Calculated properties

Calculations on AgCuIn$_2$S$_4$ (I$\bar{4}$) with MACE-MPA-0 (machine-learned potential) yield a volume per atom of 23.6 Å³/atom.